Computed values

SCAN predicts that Rh7 W1 [Fm-3m, cubic] has a calculated band gap of 0.00 eV.
HSEsol gives LaAu2AgZn2 [P-3m1] a calculated band gap of 0.00 eV.
HSE06 gives Ba1 O4 Pb3 [I4mm, tetragonal] (+1.5% [100] uniaxial strain, lateral dimensions fixed) a calculated band gap of 2.76 eV.
HSE06 gives Hf2ZrPb3 [Cmmm] a calculated band gap of 0.00 eV.
HSE06 predicts that Os1 P1 Ta1 [P-62m, hexagonal] has a calculated band gap of 0.00 eV.
HSE06 gives B2 Ir3 Lu1 [P6/mmm, hexagonal] a calculated band gap of 0.00 eV.
HSE06 predicts that InAl3P3As [Pmm2] has a calculated band gap of 2.07 eV.
HSE06 predicts that magnesium sulfate [I-4, tetragonal] (+1% [001] uniaxial strain, lateral dimensions fixed) has a calculated band gap of 7.38 eV.
r²SCANh predicts that tetragonal calcium tungstate (P = 12 GPa) has a calculated band gap of 5.35 eV.
mBJ gives Al2 P1 Sb1 [Pmn2_1, orthorhombic] a calculated band gap of 1.06 eV.
sX-LDA gives Al1 C1 O1 Sc1 [R-3m, rhombohedral] a calculated band gap of 0.91 eV.
PBEsol gives SnGeAs2 [I-42d] (on the lattice of ZnGeAs2) a calculated band gap of 0.00 eV.
sX-LDA predicts that PdSnSb [F-43m] (on the lattice of NiSnSb) has a calculated band gap of 0.00 eV.
HSE06 predicts that Ag2 Sc3 Zn1 [P4/mmm, tetragonal] (using the Sc3Ni2Zn cell parameters) has a calculated band gap of 0.00 eV.
HSE06 gives SnGe2C [R3m] (+1% biaxial strain in the (0001) plane) a calculated band gap of 0.00 eV.
HSE03 predicts that B1 Ba1 F2 In1 O3 [P6_3/m, hexagonal] has a calculated band gap of 5.25 eV.
PBEsol gives Ga2 Sb1 [P6_3/mmc, hexagonal] (+2.4% [0001] uniaxial strain, lateral dimensions fixed) a calculated band gap of 0.00 eV.
HSE06 predicts that K1 La2 O6 Ru1 [C2/m, monoclinic] (remark: not the ground state) has a calculated band gap of 2.56 eV.
PBEsol gives Al3 N4 Sc1 [Pm, monoclinic] (+3% biaxial strain parallel to (100), zero out-of-plane strain) a calculated band gap of 3.10 eV.
WC gives rutile hafnium oxide ((001) biaxial strain, ε = -1%) a calculated band gap of 4.00 eV. When unstrained HfO2 (amorphous) is measured, the band gap is 5.7 eV (electron energy loss spectroscopy).
LDA predicts that Pd1 Pt2 Se8 Sn1 [P-1, triclinic] has a calculated band gap of 0.00 eV.
HSE06 gives Ba1 Ge2 Si1 Zn4 [P4/mmm, tetragonal] a calculated band gap of 0.00 eV.
HSE06 gives potassium aurate [C2/m, monoclinic] a calculated band gap of 3.03 eV.
r²SCAN+D3(BJ) predicts that Al1 Ga2 In1 Sb4 [I-4, tetragonal] has a calculated band gap of 0.67 eV.
HSE06 predicts that Li2AlGaSe4 [I-4] has a calculated band gap of 3.58 eV.
r²SCAN+D3(BJ) predicts that Al2 Ca1 Se4 [I-4, tetragonal] has a calculated band gap of 3.74 eV.
r²SCANh gives barium metatantalate [P4/mmm, tetragonal] (using the SrTa2O6 cell parameters) a calculated band gap of 3.60 eV. Experiment gives unstrained BaTa2O6 (orthorhombic) a band gap of 4.1 eV.
DD-RSH-CAM gives HfSnO4 [Cmmm] a calculated band gap of 5.33 eV.
LAK gives B2 VRu [Pm-3m, cubic] (+4.5% [111] uniaxial strain) a calculated band gap of 0.00 eV. In experiments on unstrained VRu (CsCl type, Pm-3m), the band gap is 0 eV (a metal, no gap).
PBEsol predicts that lanthanum sulfide [R-3, rhombohedral] has a calculated band gap of 2.54 eV. Measurements on La2S3 (phase not stated) find a band gap of 2.77 eV.
mTASK predicts that Ge1 Pt2 Si1 Ti2 [P-4m2, tetragonal] ((001) biaxial strain, ε = +2.4%) has a calculated band gap of 1.21 eV.
HISS predicts that Ba2 La2 O2 S3 [C2/m, monoclinic] (using the Sr2La2O2S3 cell parameters) has a calculated band gap of 3.63 eV.